Simulation summary

- an adlayer of CH on Al-terminated Al3Ti(110), 1.4 nm² cell: rev-vdW-DF2 (remark: the surface itself rearranges) work function (8.6 per nm²) 3.79 eV